monoclinic ZrO2, zirconium vacancy defect (Vac_{Zr}), net spin 1 μB at charge -1 and 0 μB at charge -2, in a metastable form at charge -1
functional: DD-r2SCAN
remark: one charge is never the lowest (negative U); the host also self-traps holes; such values missed their lab check
emission width at 0 K (hole capture at charge -2): 0.55 eV

the gas-phase dissociative electron attachment e⁻ + Mo(EtCp)H2 → Mo(EtCp)H + H⁻
functional: ωB97M-V//ωB97X-D3(BJ)
remark: not checked against measurements; a ground state's spin is unsure
thermochemical threshold energy at 0 K: 2.09 eV

surface reaction CH3C(CH2)OH_ads → CH3C(CH)OH_ads + H_ads on single-crystal Cu(111)
functional: harmonic transition-state theory on r2SCAN+rVV10//rev-vdW-DF2
remark: the same calculation in rev-vdW-DF2 missed its lab check on barriers
log10 of the forward rate constant in s⁻¹ (200 °C): 1.2
log10 of the forward rate constant in s⁻¹ (300 °C): 3.2
log10 of the forward rate constant in s⁻¹ (400 °C): 4.6
log10 of the backward rate constant in s⁻¹ (300 °C, per site at unit coverages): 5.1
log10 of the reaction probability per collision from the gas (300 °C): -6.2

a-Ta2O5 slab with 4.7 surface OH per nm², bis(acetylacetonato)dioxomolybdenum adsorbed, 1.27 nm² cell
functional: transition-state theory on optB88-vdW//r2SCAN+rVV10
remark: not checked against measurements; one patch of a glass that a learned potential made; the slab has a lower form
Arrhenius activation energy of molecular desorption (250 °C): 1.99 eV
log10 of the rate constant of molecular desorption in s⁻¹ (150 °C): -2.1
log10 of the rate constant of molecular desorption in s⁻¹ (250 °C): 2.5
log10 of the rate constant of molecular desorption in s⁻¹ (350 °C): 5.5
log10 of the rate constant of molecular desorption in s⁻¹ (450 °C): 7.7

non-crystalline InGaZnO4 formed by cooling at 3 kelvin per picosecond, O atom (bonded to 2 In, 1 Ga and 1 Zn at 1.87 to 2.29 Å), defect-free, quenched sample 8
functional: HSE06 on r2SCAN geometries
remark: such values missed their lab check; a learned potential made the glass
quadrupole coupling C_Q of ¹⁷O: -2.26 MHz

bimolecular gas-phase exchange GeCl4 + SiH3N(CH3)2 → GeCl3N(CH3)2 + SiH3Cl
functional: ωB97X-D3(BJ)
activation entropy at 298 K and 1 bar (from separated reactants, singlet path): -194.4 J/(mol K)
zero-point contribution to the activation enthalpy (from separated reactants, singlet path): 10.1 kJ/mol

PtAl (No. 198), free-standing (100) nanofilm (thickness 2.19 nm), 18 atomic layers, both faces Al/Pt-terminated and cut 0.92 Å above the next Al/Pt layer, 300 K, current along the more conductive in-plane <100> axis
functional: PBEsol + non-self-consistent spin-orbit coupling on rescaled r2SCAN geometries
remark: not checked against measurements
ballistic conductance per width: 5.19 G₀/nm
ballistic conductance per cross-sectional area: 0.183 ×10¹⁵ S/m²
ratio to the bulk's ballistic conductance per area: 0.928
ratio to the bulk's conductivity (at the same constant relaxation time): 0.891

pair of neutral He and Cs atoms in vacuum, lowest electronic state found, the interaction energy over the bare nuclei's repulsion
functional: scalar-relativistic r2SCAN
remark: not checked against measurements
screening function (0.1 Å apart): 0.464
screening function (0.125 Å apart): 0.402
screening function (0.15 Å apart): 0.354
screening function (0.2 Å apart): 0.282
screening function (0.25 Å apart): 0.225
screening function (0.3 Å apart): 0.181

O-site N dopant in amorphous InGaZnO (In/Ga/Zn = 2/3/1), at an O site originally bonded to Ga at 1.91 Å, Zn at 1.95 Å, Zn at 1.98 Å, In at 2.20 Å
functional: HSE06 (relaxed in HSE06)
remark: a learned potential made the glass; not checked against measurements, and a related check on crystals missed; the RPA puts such levels lower in energy; one site in one model; includes a lasting rearrangement of the glass
transition level below conduction band (+1/-1): 1.14 eV

non-crystalline In–Ga–Zn oxide with [In]:[Ga]:[Zn] = 2:1:1, O atom (bonded to 2 In and 1 Ga; 3.05 Å from the defect) at interstitial H (charge +1; as a hydroxyl; nearest metals In at 2.7 Å, In at 2.7 Å, In at 2.8 Å, In at 3.2 Å and Ga at 3.4 Å)
functional: DFT (r2SCAN)
remark: such values missed their lab check; a learned potential made the glass
quadrupole coupling C_Q of ¹⁷O: 4.14 MHz
field-gradient asymmetry η: 0.75

gas-phase MoO(NH2) fragmentation yielding MoO and NH2
functional: PBE0-D3(BJ)//ωB97X-D3(BJ)
remark: not checked against measurements
bond dissociation energy at 0 K: 3.91 eV

Cl-terminated Si0.5Ge0.5(100)-(2×1) (one Cl per dimer atom), recoil ejection of Cl from the surface, kick 25° from the outward normal at a random open azimuth to the Cl atom, which has 1 Cl-Ge bond to the surface and is outermost, 1.22 nm² cell at 0 K
functional: RPBE on r2SCAN geometries
remark: not checked against measurements
frozen-atom removal energy (to take neutral Cl far away with every atom frozen): 3.27 eV